Computed values

compound & symmetry & system & functional & remark & result & lab value \\
\hline
ordered Si₀.₅Ge₀.₅O₂ & P2₁, monoclinic & 2 + 2 superlattice & HSE06+BSE & - & binding energy E_bind of the lowest momentum-direct exciton 1.469 eV; real part of the complex refractive index at 589 nm with excitonic effects 1.656 & - \\
K2TaNbO6 & R3m & 2 + 2 superlattice & HSE06+BSE & - & binding energy E_bind of the lowest momentum-direct exciton 0.528 eV; R at 589 nm 15.83 %; refractive index n (λ = 589 nm) 2.321 & KTa0.5Nb0.5O3 (alloy): refractive index = 2.275 (film, at 488 nm) \\
C2 Cu1 N3 & Cmcm, orthorhombic & - & HSE06+BSE & - & binding energy E_bind of the lowest momentum-direct exciton 0.809 eV; optical gap (lowest bright exciton) 3.316 eV; real part of the complex refractive index at 589 nm with excitonic effects 2.251 & - \\
S2 Sn1 Zn1 & - & isolated sheet & HSE06+BSE & - & binding energy E_bind of the lowest momentum-direct exciton 0.517 eV & - \\
M'-type GdTaO₄ & - & - & HSE06+BSE & doubtful & binding energy E_bind of the lowest momentum-direct exciton 0.991 eV; real part of the complex refractive index at 589 nm with excitonic effects 2.146 & - \\
Ca1 Cl1 S1 Tl1 & - & isolated sheet & HSE06+BSE & - & binding energy E_bind of the lowest momentum-direct exciton 1.282 eV; optical gap (lowest bright exciton) 2.738 eV & - \\
ordered Hf₀.₅Zr₀.₅O₂ & Pm, monoclinic & 3 + 3 superlattice & HSE06+BSE & - & binding energy E_bind of the lowest momentum-direct exciton 0.564 eV; real part of the complex refractive index at 589 nm with excitonic effects 2.281 & - \\
tetragonal KNbO₃ & - & - & HSE06+BSE & - & binding energy E_bind of the lowest momentum-direct exciton 0.520 eV; optical gap (lowest bright exciton) 3.358 eV; onset of the high-absorption region (α ≥ 10/μm) 3.207 eV; R at 589 nm 17.27 %; refractive index n (λ = 589 nm) 2.422 & KNbO3 (Amm2): refractive index = 2.33 (at 633 nm) \\
cubic NaNbO₃ & - & - & G0W0+BSE & - & binding energy E_bind of the lowest momentum-direct exciton 0.327 eV; optical gap (lowest bright exciton) 3.723 eV; real part of the complex refractive index at 589 nm with excitonic effects 2.442 & - \\
Br4 Li2 Mn1 & Cmmm, orthorhombic & - & HSE06+BSE & - & binding energy E_bind of the lowest momentum-direct exciton 1.103 eV; optical gap (lowest bright exciton) 4.388 eV; real part of the complex refractive index at 589 nm with excitonic effects 1.948 & - \\
La1 Lu1 O8 V2 & P2/c, monoclinic & 2 + 2 superlattice & HSE06+BSE & doubtful & binding energy E_bind of the lowest momentum-direct exciton 1.119 eV; optical gap (lowest bright exciton) 3.832 eV; real part of the complex refractive index at 589 nm with excitonic effects 2.154 & - \\
Ga1 K1 S2 & C2, monoclinic & - & HSE06+BSE & - & binding energy E_bind of the lowest momentum-direct exciton 1.226 eV; real part of the complex refractive index at 589 nm with excitonic effects 2.079 & - \\